Computed values

When GaZr3 [P63/mmc, hexagonal] is calculated with PET-OMAD-S (machine-learned potential), the average volume per atom is 20 Å3/atom. When magnesium indium selenide (MgIn2Se4) [P-42m, tetragonal] is calculated with r2SCAN meta-GGA, the average volume per atom is 29 Å3/atom.